First-principles data

SrCd(CO3)2 [R-3] was studied in DFT (r2SCAN), where its mass per unit volume equals 4.13 g/cm3, its ΔE vs. competing phases equals 26 meV per atom and its cohesive energy equals 5.47 eV/atom. AlTi4Se4S4 [F-43m] was studied in DFT (r2SCAN), where its magnetization M equals 0.0 μB per atom. Within r²SCAN+rVV10, SrLa2Te4 [I-42d] is found to have a heat of formation of -1.9 eV/atom. Na5IO6 [C2/m] was studied in DFT (r2SCAN), where its bulk modulus K equals 58 GPa.